bare Si(100) p(2×2) surface with tilted dimers, surface Si atom (bonded to 3 Si, and to O of the adsorbate; 0.4 Å below the adsorbate-free surface's top heavy atom) beside intact adsorbed SiMe3(OH), surface coverage 0.85 nm⁻² by r2SCAN ΔSCF on r2SCAN+rVV10 geometries (remark: its lab check passed, but had no case like this; at best metastable, as a reacted form is lower) => Si 2p3/2 XPS peak position on a binding-energy scale zeroed at the adsorbate-free surface's vacuum level and calibrated with one measured line 105.25 eV, silicon 2p3/2 core-electron binding energy shift (ΔCEBE) from the same level in the substrate 1.00 eV, initial-state Si 2p3/2 chemical shift referenced to the substrate signal 0.85 eV, core-hole screening contribution to the Si 2p3/2 BE shift relative to the substrate signal 0.15 eV
hydroxylated (0001) surface of α-Al₂O₃ with a bridging OH density of 15.3 nm⁻², Si atom (in Cl5Si2; bonded to 2 Cl and Si, and to 3 O of the surface) of the adsorbed product of the step O-H* + Si2Cl6 → O-Si(SiCl3)Cl2* + HCl (SiCl3 = trichlorosilyl), surface coverage 0.73 nm⁻² by r2SCAN ΔSCF on r2SCAN+rVV10 geometries (remark: its lab check passed, but had no case like this; the product may have lower forms) => Si 2p3/2 XPS peak position on a binding-energy scale zeroed at the adsorbate-free surface's vacuum level and calibrated with one measured line 106.33 eV
β-Si3N4(0001) with 6.0 NH2 and 6.0 NH per nm², Si atom (bonded to 3 Cl and Si) of intact adsorbed Si2Cl6, coverage 0.67 per nm² by HSE06 ΔSCF on r2SCAN+rVV10 geometries (remark: its lab check passed, but had no case like this) => Si 2p3/2 XPS peak position on a binding-energy scale zeroed at the adsorbate-free surface's vacuum level and calibrated with one measured line 106.76 eV, silicon 2p3/2 core-electron binding energy shift (ΔCEBE) from the same level in the substrate 2.08 eV
(0001) face of ruthenium with 25% of its hcp hollows filled by oxygen in a 2×2 superstructure, Si atom (bonded to C and 3 Cl) of intact adsorbed Si(nPr)Cl3, surface coverage 0.99 nm⁻² by RPBE ΔSCF on r2SCAN+rVV10 geometries (remark: its lab check passed, but had no case like this; at best metastable, as a reacted form is lower) => binding energy of the Si 2p3/2 photoemission line (zero at the Fermi level, calibrated using one measured line) 102.58 eV